Simulation summary

Compound & Symmetry & Method & Result \\
\hline
KTl2LuF6 & I4/m, tetragonal & r2SCAN meta-GGA & minimum Lu–F interatomic distance 2.13 Å; minimum K–F interatomic distance 2.55 Å; minimum Tl–F interatomic distance 2.82 Å \\
Li3Fe2(PO4)2F2 & P-1, triclinic & r²SCAN+U & minimum P–O interatomic distance 1.52 Å; minimum Li–F interatomic distance 1.89 Å; minimum Fe–O interatomic distance 1.95 Å \\
TiCuGa & P63/mmc, hexagonal & r2SCAN meta-GGA & minimum Cu–Ga interatomic distance 2.40 Å; minimum Ti–Cu interatomic distance 2.80 Å \\
Ta6AlGe & Pm-3, cubic & r2SCAN meta-GGA & d_NN(Ta–Ta) 2.57 Å; minimum Ta–Al interatomic distance 2.88 Å; minimum Ta–Ge interatomic distance 2.89 Å \\
KMgTiCl6 & C2/c, monoclinic & r²SCAN+U+rVV10 & minimum Ti–Cl interatomic distance 2.43 Å; minimum Mg–Cl interatomic distance 2.47 Å; minimum K–Cl interatomic distance 3.07 Å \\
Ag15In4Sb & P4/mmm & r2SCAN meta-GGA & minimum Ag–In interatomic distance 2.95 Å; minimum Ag–Sb interatomic distance 2.97 Å \\
SrBi2ScO6 & R3, rhombohedral & r2SCAN meta-GGA & minimum Sc–O interatomic distance 2.10 Å; minimum Bi–O interatomic distance 2.24 Å; minimum Sr–O interatomic distance 2.44 Å \\
Sr2IrAgC & P4/mmm, tetragonal & r2SCAN meta-GGA & minimum Ir–C interatomic distance 1.92 Å; minimum Sr–C interatomic distance 2.76 Å; minimum Sr–Ag interatomic distance 3.36 Å \\
C14H16F5N3O & P-1, triclinic & r²SCAN+rVV10 & minimum C–H interatomic distance 1.09 Å; minimum C–N interatomic distance 1.29 Å; minimum C–F interatomic distance 1.33 Å; d_NN(C–C) 1.38 Å; minimum O–N interatomic distance 1.40 Å; minimum C–O interatomic distance 1.46 Å \\
FrCmSe2 & R-3m, rhombohedral & r²SCAN+rVV10 & Cm–Se nearest-neighbor distance 2.94 Å; minimum Fr–Se interatomic distance 3.65 Å \\
KCeMnTe3 & Cmcm, orthorhombic & r²SCAN+rVV10 & minimum Mn–Te interatomic distance 2.70 Å; minimum Ce–Te interatomic distance 3.19 Å; minimum K–Te interatomic distance 3.55 Å \\
C5H8N2S & Cmcm, orthorhombic & r²SCAN+rVV10 & minimum C–H interatomic distance 1.08 Å; minimum C–N interatomic distance 1.36 Å; minimum C–S interatomic distance 1.68 Å \\